Pd9AgAu2 (P-3m1)
functional: DFT-PBEsol
bulk modulus B0: 192 GPa

HfScCoNi (Amm2)
functional: DFT-PBEsol
bulk modulus B0: 133 GPa